Fe₂Si₂Sr (space group #139) by DFT-r2SCAN => shear elastic modulus 54 GPa, E-modulus 122 GPa
OSSn₂ (space group #26) by optB86b-vdW => E_f -0.83 eV/atom